## double perovskite Ba$_2$MgWO$_6$ [Fm$\bar{3}$m]
PBEsol results
remark: without LO-TO splitting
maximum zone-center phonon frequency (no LO-TO splitting): 806 1/cm
experiment: highest zone-centre phonon = 817 cm⁻¹ (ordered perovskite, nu1 mode of WO6 octahedron, Raman)